According to ωB97M-V/SMD//B3LYP-D4, aqueous Si-O scission with HF2⁻ as the etching species (Si(OH)2F-OSi(OH)3 cluster for SiO2) (with 2 extra explicit water molecules and 1 M etchant, via an associative route) (remark: this method missed its lab check) has a free energy of activation ΔG_act (25 °C, max. rise from reactants or any prior minimum) of 38.4 kJ/mol, a log10 of the Eyring rate constant per bond (s⁻¹) at 25 °C and 1 M etchant of 6.1 and a dilute-limit log k at 25 °C (k = second-order Eyring rate constant per bond in M⁻¹ s⁻¹) of 8.3.
According to rev-vdW-DF2, Al(CH3)3 adsorbed on Rh(111) precovered with 2.5 Me-amd per nm² (1.57 nm² cell, Me-amd: N,N'-dimethylacetamidinate) (remark: an adsorbed state may be short-lived) has a Bader charge on the adsorbate (net) of 0.64 e, a work-function difference between the surface with and without the adsorbate of 0.09 eV and a highest adsorbate normal-mode frequency (harmonic approximation) of 3013 1/cm.